{"compound": "wurtzite AlN", "system": "osmium atom occupying an aluminum lattice site, charge -1, spin 1, about C3v symmetry, nucleus: Os with 4 N at 2.11 to 2.17 Å, part of the defect and with the most spin", "method": "DD-PBE0 on HSE06 geometries", "Voronoi spin population of the atom [electrons]": 1.331}
{"compound": "monoclinic HfO2", "space_group": "P21/c", "system": "C on O's site next to W on Hf's site, charge -1, spin 1/2, on the O site with 4 Hf at a mean 2.20 Å, about C1 symmetry, nucleus: O with 1 W at 2.00 Å and 2 Hf at 2.05 to 2.12 Å, 2.0 Å from the atom with the most spin", "method": "r2SCAN on HSE06 geometries", "e²qQ/h for ¹⁷O [MHz]": -2.26, "Voronoi spin population of the atom [electrons]": 0.060}
{"compound": "reaction Al(CH3CH(CH2)CH3)I2* → AlI2* + CH3CH(CH2)CH3* on Al/Cu-terminated θ-CuAl2(101)", "method": "r2SCAN+rVV10//rev-vdW-DF2", "remark": "this method puts whole depositions too far uphill", "reaction energy relative to isolated adsorbed species, without coadsorbate interactions [eV]": 0.32}
{"compound": "tetragonal BaO3Ti", "system": "gold atom occupying a titanium lattice site", "method": "DFT-r2SCAN", "remark": "the perfect host is probably unstable at 0 K", "net atomic charge of Au from Bader analysis, defect charge state +1 [e]": 1.68, "net atomic charge of Au from Bader analysis, defect charge state -1 [e]": 1.23, "net atomic charge of Au from Bader analysis, defect charge state -2 [e]": 0.95, "net atomic charge of Au from Bader analysis, defect charge state -3 [e]": 0.60}
{"compound": "Al(CH3)3/Rh(111) with 1.3 acac nm⁻² preadsorbed", "system": "1.57 nm² cell, acac: acetylacetonate", "method": "rev-vdW-DF2", "net atoms-in-molecules (AIM) charge of the adsorbate [e]": 0.80, "work function change upon adsorption, ΔΦ [eV]": -0.23, "highest harmonic wavenumber of the adsorbate [1/cm]": 3016}
{"compound": "extra Y atom in hydrogenated amorphous silicon carbide (SiC:H) with 42% H", "system": "charge state 0, ground-state site in each structural model, averaged over models", "method": "DD-PBE0 on r2SCAN geometries", "remark": "not checked against measurements; the glass is a bond-switching model; charge or spin leaves the guest in some cells", "E_sol (ref. free Y atom) [eV]": -3.06}
{"compound": "GaSb", "space_group": "F-43m", "system": "antimony recoil atom, PKA bonded to 4 Ga, 144-atom supercell, T = 0 K, recoil about 3° off [-1-1-1] and 3° from the direction to a bonded neighbor, impact parameter 0.1 Å with the Ga atom 2.6 Å ahead, single trajectory at a PKA energy of 8.29 eV", "method": "r2SCAN molecular dynamics", "instantaneous KE of the primary recoil (t = 8.04 fs) [eV]": 7.79, "instantaneous KE of the primary recoil (t = 11.25 fs) [eV]": 7.23, "instantaneous KE of the primary recoil (t = 18.1 fs) [eV]": 5.28, "instantaneous KE of the primary recoil (t = 26.53 fs) [eV]": 2.33, "instantaneous KE of the primary recoil (t = 35.44 fs) [eV]": 0.56, "instantaneous KE of the primary recoil (t = 50.74 fs) [eV]": 0.03}
{"compound": "α-quartz SiO2(10-10) with 7.6 vicinal OH/nm²", "system": "Zr atom (bonded to 4 Cl, and to O of the surface) of intact adsorbed ZrCl4, θ = 0.76 nm⁻²", "method": "PBEsol ΔSCF on r2SCAN+rVV10 geometries", "remark": "not checked against measurements; less sure for a transition metal in a compound", "EB(Zr 3d5/2) − EB(Zr 3d5/2 of Zr bonded to 4 Cl in gas-phase ZrCl4) [eV]": -0.96}
{"compound": "Al3N4Y", "space_group": "Cm", "system": "lithium atom occupying an yttrium lattice site, ordered alloy", "method": "DD-RSH-CAM", "minimum Li–N interatomic distance in charge state +2 [Å]": 1.84, "Li displacement from the ideal lattice site, charge state +2 [Å]": 0.59, "minimum Li–N interatomic distance in charge state +1 [Å]": 1.89, "Li displacement from the ideal lattice site, charge state +1 [Å]": 0.49, "minimum Li–N interatomic distance in charge state 0 [Å]": 1.92, "Li displacement from the ideal lattice site, charge state 0 [Å]": 0.40}
{"compound": "Ir(C2H4)2Cp/NH3 thermal ALD process for Ir on Ir(211)", "system": "doses: 10 Pa for 2 s then 100 Pa for 10 s, with 5 s purges", "method": "a mean-field microkinetic model on RPBE//rev-vdW-DF2 (worse than guessing on published processes)", "remark": "this model missed its lab check; every site acts as a step edge in the model; the precursor already loosens a ligand as it lands; the model has no sink for the precursor's carbon, so any that stays limits growth; self-limited growth", "net areal density of Ir atoms added per cycle at 400 °C [atoms/nm²]": 5.5}
{"compound": "interstitial H in amorphous In-Ga-O with an In/Ga atomic ratio of 2/1", "system": "site-averaged value", "method": "HSE06 (relaxed in HSE06) + transition-state theory with r2SCAN prefactors", "remark": "a learned potential made the glass; not checked against measurements; in r2SCAN it would probably ionise first at some sites; leaves out hops that are too fast for the theory, which lowers the mean", "log10 rate constant (s⁻¹) at 400 °C for M–H → M′–H transfer over the lowest barrier, q = -1": 7.2}
{"compound": "the reaction Co(CH3CH(CH2)CH3)(tmeda)Cl* → Co(CH3C(CH2)CH3)(tmeda)Cl* + H* on Al/Co-terminated CoAl(110)", "system": "tmeda: tetramethylethylenediamine", "method": "r2SCAN+rVV10//rev-vdW-DF2", "remark": "the same calculation in rev-vdW-DF2 missed its lab check; a bond is so stretched that an adsorbate may be little more than its pieces; the energy of spin polarization is rev-vdW-DF2's; may be too high, as its change with spin is borrowed; the barrier may be far too high, as the path may not begin at the reactant's lowest pose; the slab's lower magnetic state isn't used", "activation barrier relative to the adsorbed reactant [eV]": 0.78}
{"compound": "RhF6 adsorbed on Si-terminated MnP-type RhSi(011) (axes b < a < c) precovered with 10.1 F per nm²", "system": "1.58 nm² cell", "method": "optB88-vdW//rev-vdW-DF2", "remark": "the same calculation in rev-vdW-DF2 missed its lab check on clean surfaces; the surface itself rearranges; it may split as it lands; the layer has a lower arrangement that the search missed; may include a further rebuilding of the surface", "energy of adsorption (negative = exothermic) [eV]": -5.96}
{"compound": "Hf0.25Zr0.75O2 (polar orthorhombic Pca2₁) doped with Sc on 12.5% of the cation sublattice and charge-balanced by vacancies on 3.12% of O sites", "system": "0 GPa, one Zr21Hf7Sc4O62 quasirandom supercell, spatially uniform +P to −P switching, cross-plane oxygen motion through Pbcm", "method": "DFT-PBEsol", "remark": "not checked against measurements", "polarization reversal barrier [meV per formula unit]": 168.9, "reaction energy of polarization switching, E_final − E_initial, without dopant rearrangement [meV per formula unit]": 12.6, "switched charge density along c divided by two (Ps) [μC/cm²]": 73.1}
{"compound": "clean NiAl(110) surface", "system": "ordered monolayer of the carboxylic acid C7H6O2 (R-COOH → RCOO* + ½ H2, R = phenyl), surface density 3.46 molecules per nm², 2 in each cell", "method": "optB88-vdW on rev-vdW-DF2 geometries", "remark": "this kind of calculation missed its lab check; such changes were mostly too negative; noisy by about 0.05 eV", "work function difference (coated minus uncoated) [eV]": -1.85}
{"compound": "Cu", "space_group": "Fm-3m", "system": "randomly placed W atoms on Cu sites, 2.9 per 100 lattice sites", "method": "LDA on PBEsol geometries", "N(EF) [states/(eV atom)]": 0.35}